| compound | space group | case | method | remark | result |
|---|---|---|---|---|---|
| Cd3Zn3S2Te4 | P3m1, No. 156 | shear strain of +2.25% between the [1-100] and [0001] directions | PET-OMAD-S (machine-learned potential) | - | energy relative to the unstrained cell 0.653 meV/atom; shear stress 0.298 GPa |
| BeCd2ZnSe4 | R3m, No. 160 | - | r²SCAN | - | static dielectric constant 10 |
| RuAgZn2 | P4/mmm, No. 123 | - | r2SCAN+SOC | - | density of states within about 0.2 eV of the Fermi level 0.370 states/eV per atom; mean Fermi velocity 4.773 10⁵ m/s |
| InGaAl2P4 | P-42m, No. 111 | under uniaxial strain of +1.6% in the [001] direction | PBEsol | without LO-TO splitting | highest zone-center phonon 420 cm⁻¹ |